Crystal; Space group; Theory; Result
Ca2ScNi9; R-3m; r²SCAN; "(ρλ)_max (worst transport axis) 19.0 ×10⁻¹⁶ Ω m²; transport spin polarization 8 %"
Na4Cd3Se5; Pnma; HSE; "calculated minimum direct band gap 2.02 eV; calculated E_gap with SO coupling 1.91 eV; calculated min. direct gap (incl. SOC) 1.91 eV"
ordered Sr0.5Ca0.5GeO3; C2/c; r²SCAN + SOC; "spin splitting ΔE_VB 0.00 meV; spin-splitting parameter α of the valence band 0.00 eV Å; conduction-electron spin splitting 0.00 meV; linear spin-splitting coefficient of the conduction band 0.00 eV Å"
Tl2CrCl5; P4/mmm; r²SCAN+U+rVV10; calculated energy gap 1.72 eV
K3PaSn2O6; P-3m1; r²SCAN; "average volume of potassium atoms by Bader partitioning 19.4 Å³; average volume of protactinium atoms by Bader partitioning 15.5 Å³; average volume of tin atoms by Bader partitioning 28.8 Å³; average volume of oxygen atoms by Bader partitioning 16.2 Å³"
CaRh12B6; R-3m; r²SCAN; N(E_F) 0.77 per eV per atom
Na3Sm2YS6; C2/m; r²SCAN; valence-band separation E_v1 − E_v2 0.00 eV
Y3Zr2N4; P-3m1; r²SCAN+rVV10; N(E_F) 0.22 per eV per atom